First-principles data

harmonic transition-state theory on optB88-vdW//rev-vdW-DF2 run on reaction Zn(C2H5)(acac)* → Zn(acac)* + C2H5* on Ru(0001), acac: acetylacetonate (remark: the same calculation in rev-vdW-DF2 missed its lab check on barriers) finished: 200 °C forward rate constant, log10(k/s⁻¹) = 10.1, 300 °C forward rate constant, log10(k/s⁻¹) = 10.6, 400 °C forward rate constant, log10(k/s⁻¹) = 10.9, log10 of the reverse rate coefficient in s⁻¹ per surface site at 300 °C, for unit coverages of the reacting species = 9.4, log10 of the reactive sticking coefficient at 300 °C = 0.0
harmonic transition-state theory on r2SCAN+rVV10//rev-vdW-DF2 run on splitting of an adsorbed N₂ molecule into 2 N adatoms on F-precovered Mo(110), F coverage 10.7 nm⁻², surface cell area 1.12 nm² (remark: the same calculation in rev-vdW-DF2 missed its lab check on clean surfaces' barriers; the layer rearranges into a higher form than its reference, and a lower one may exist; the layer has a lower arrangement that the search missed) finished: 200 °C forward rate constant, log10(k/s⁻¹) = 4.2, 300 °C forward rate constant, log10(k/s⁻¹) = 5.8, 400 °C forward rate constant, log10(k/s⁻¹) = 6.9, log10 of the reverse rate coefficient in s⁻¹ per surface site at 300 °C, for unit coverages of the reacting species = -11.0